Simulation summary

Within optB88-vdW on rev-vdW-DF2 geometries, an ordered monolayer of the sulfonic acid C6H6O3S (R-SO3H → RSO3* + ½ H2, R = phenyl) on clean Pt(111) single-crystal surface (remark: this kind of calculation missed its lab check; at one density or more, includes a rearrangement of the surface) is found to have a surface density that minimises the energy per adsorbed molecule (3.75, 4.28 and 5 compared) of 5.00 molecules/nm². Within HSE06 on r2SCAN geometries, an O atom (bonded to 1 In and 2 Ga; 2.97 Å from the defect) at an O vacancy holding two H (charge 0; as two H on metals; the missing O was bonded to 2 In and 1 Ga; nearest metals Ga at 1.9 Å, Ga at 2.7 Å, In at 2.9 Å, Ga at 3.2 Å and In at 3.3 Å) in amorphous indium gallium oxide with an atomic In:Ga ratio of 1:2 (remark: such values missed their lab check; a learned potential made the glass) is found to have a ¹⁷O QCC (C_Q) of 4.30 MHz. Within DFT (r2SCAN), an O atom (bonded to 3 Ga and 1 Zn; to 2 Ga and 2 Zn without the defect; 3.73 Å from the defect) at interstitial H (charge -1; as a hydroxyl; nearest metals Ga at 2.3 Å, Ga at 2.4 Å, Ga at 2.6 Å, Ga at 2.7 Å and Zn at 3.1 Å) in amorphous Ga-Zn oxide (Ga:Zn = 5:1) (remark: such values missed their lab check; a learned potential made the glass; metals trap two of the electrons) is found to have a ¹⁷O QCC (C_Q) of -3.80 MHz and a η_Q of 0.76. Within r2SCAN on HSE06 geometries, Al on Si's site next to Al on Si's site in Si2N2O in Cmc21 (charge 0, spin 1, about C1 symmetry, nucleus: Al with 1 O at 1.68 Å and 3 N at 1.79 to 1.89 Å, part of the defect, 1.86 Å from the atom with the most spin) (remark: the isotropic part lacks core polarization) is found to have an isotropic hyperfine parameter a for ²⁷Al of -23.5 MHz and a ²⁷Al anisotropic hyperfine constant b (A∥ = a + 2b) of -0.34 MHz. An O atom (bonded to 1 Ga and 3 Zn; 3.13 Å from the defect) at an O vacancy holding two H (charge +2; as one H on metal and a hydroxyl; the missing O was bonded to 2 Ga and 1 Zn; nearest metals Ga at 1.7 Å, Ga at 1.9 Å, Zn at 2.3 Å, Zn at 2.7 Å and Ga at 3.4 Å) in amorphous gallium zinc oxide with an atomic Ga:Zn ratio of 1:1 was studied in LAK on r2SCAN geometries (remark: such values missed their lab check; a learned potential made the glass), where its ¹⁷O QCC (C_Q) equals 1.89 MHz. An In atom (with a share of the trapped electrons; neighbours O at 2.16, 2.16, 2.20 and 2.29 Å; nearest metal Ga at 2.91 Å; 1.46 Å from the defect) at an O vacancy (charge 0; the missing O was bonded to 2 In and 1 Ga; nearest metals In at 1.5 Å, In at 1.8 Å, Ga at 2.2 Å, In at 3.6 Å and Ga at 3.7 Å) in amorphous In-Ga-Zn oxide (In:Ga:Zn = 3:2:1) was studied in HSE06 on r2SCAN geometries (remark: such values missed their lab check, which had only other elements; a learned potential made the glass; the structure isn't a minimum in HSE06), where its ¹¹⁵In C_Q equals 177 MHz and its η_Q equals 0.51. A Ga atom (with a share of the trapped electrons; neighbours O at 1.85, 1.85 and 1.89 Å; nearest metal Ga at 2.38 Å; 4.75 Å from the defect) at interstitial H (charge -1; as a hydroxyl; nearest metals Ga at 2.4 Å, Zn at 2.5 Å, Ga at 2.7 Å, Zn at 2.8 Å and Ga at 2.9 Å) in amorphous gallium zinc oxide with an atomic Ga:Zn ratio of 2:1 was studied in DFT (r2SCAN) (remark: not checked against measurements; a learned potential made the glass; metals trap two of the electrons; includes a lasting rearrangement of the glass; without the cell's charged background, about 0.2 eV higher per unit of positive charge; with the core hole its sign may differ), where its initial-state ΔBE(Ga 1s) vs. the Ga mean in the defect-free film equals -0.09 eV and its ΔE_B(Ga 1s, initial state) with respect to the same site in the defect-free cell equals -0.24 eV. Within hybrid DFT (HSE06), an interstitial O atom near the interface of a HfSiO₄ layer on Si(001) (0.8 Å into the amorphous HfSiO4 from interface 2, the lower (001) face of Si against HfSiO4, bonded to 2 Hf at charge 0, bonded to 1 Hf + 1 Si at charge -2) (remark: one site in one model; the defect moves or rebonds away from this site) is found to have a net spin moment of the cell at charge 0 of 0.00 μB, a shortest interatomic distance from the O atom to a bonded neighbour, Hf, charge state 0 of 1.946 Å and an intrinsic atomic orbital (IAO) partial charge of O in charge state 0 of -0.78 e. Within r2SCAN + dilute-defect thermodynamics, moly disilicide in I4/mmm (off-stoichiometric, +0.2 at.% Mo) (remark: this method missed its lab check on diffusion in compounds; a lower path may exist; may not be converged with the cell's size) is found to have an effective activation energy for diffusion in the basal plane via the Si antisite-vacancy pair at 300 °C (formation + migration) of 17.55 eV and an effective activation energy of diffusion perpendicular to the c axis at 300 °C, Mo interstitial mechanism, formation and migration included of 7.27 eV. The reaction HfCl4* → Hf vacancy + HfCl4(g) at a top Hf atom (originally bonded to 6 F; already out on the surface, 6.3 Å from its lattice site) on fluorine-terminated m-HfO₂(-111) with a F surface density of 18.3 nm⁻² (rebuilt surface structure, A_cell = 1.31 nm²) was studied in rev-vdW-DF2//r2SCAN+rVV10 (remark: not checked against measurements; a state may be metastable; includes a rearrangement of the surface; the surface has many rebuilt forms, and lower ones may exist; the surface is metastable, as it has a lower form), where its energy to desorb the etch product equals 1.50 eV. Within DFT (r2SCAN), an H atom (neighbours Ga at 1.64 Å (which has 3 O), In at 2.06 Å (5 O); nearest O at 2.52 and 2.70 Å) at an O vacancy with one H 2.8 Å away (charge 0; as H on metal; the missing O was bonded to 2 In, 1 Ga and 1 Zn; the metals nearest to the vacant site are In at 1.2 Å, Zn at 1.9 Å, Ga at 2.5 Å, In at 3.2 Å and Zn at 3.4 Å) in amorphous In-Ga-Zn-O (In:Ga:Zn = 1:3:6) (remark: a learned potential made the glass; it may ionize in a larger cell; this form is never the stable one in HSE06) is found to have a s-projected atomic spin population (PAW sphere) of 0.006 electrons. Within HSE06 on r2SCAN geometries, a Ga atom (bonded to 4 O; 3.25 Å from the defect) at an O vacancy (charge +2; the missing O was bonded to 2 In and 1 Ga; nearest metals Ga at 2.0 Å, In at 2.4 Å, In at 2.4 Å, Zn at 3.1 Å and Ga at 3.3 Å) in amorphous In-Ga-Zn-O (In:Ga:Zn = 2:1:2) (remark: such values missed their lab check; a learned potential made the glass) is found to have a C_Q(⁷¹Ga) of 15.0 MHz. Within DFT (r2SCAN), the In vacancy in the core of the In-core 90° Lomer dislocation in indium monophosphide in F-43m (Burgers vector 1/2⟨110⟩, line along ⟨110⟩, glide plane (001), core structure: 5/7 ring, one defect per 16.7 Å of line) (remark: the crystal between the cell's cores is strongly sheared; a neighbour fills the vacancy at the core or in the bulk) is found to have a separation between the most favourable binding site and the centre of the dislocation core in charge state +1 of 6.3 Å. Li replacing Al in ordered Ga₀.₁₂₅Al₀.₈₇₅N in Cm (chemically ordered alloy, 2a site, 4 N neighbors, mean bond length 1.90 Å) was studied in hybrid DFT (HSE06) (remark: the host's gap may be too narrow), where its (+1/0) CTL above the VBM equals 0.30 eV, its (+1/0) CTL below the CBM equals 4.93 eV, its (0/-1) CTL above the VBM equals 1.01 eV and its (0/-1) CTL below the CBM equals 4.22 eV. Within DD-PBE0 on HSE06 geometries, Au replacing Si in zinc blende carborundum (3C polytype, charge -1, spin 1, about C3v symmetry, nucleus: Si with 4 C at 1.82 to 1.90 Å, 3.06 Å from the atom with the most spin, mean of 3 alike) (remark: the ground state is unsure) is found to have a spin-up minus spin-down electron count in the atom's Voronoi cell of 0.013 electrons. The band of the symmetric N-H stretch of NH2 bonded to Hf (3 modes per cell) at the reacting site before the step N-H* + N-Hf(NH2)3* → (N)2Hf(NH2)2* + NH3 (earlier: HfCl4 binds at N-H and loses Cl as HCl, then NH3 replaces the grafted group's Cl with NH2, releasing HCl (three times)) on β-Si3N4(0001) with 6.0 NH2 and 6.0 NH per nm² (1.5 nm² cell) was studied in rev-vdW-DF2 (remark: such values missed their lab check in r2SCAN+rVV10), where its intensity-weighted average harmonic wavenumber equals 3373 1/cm.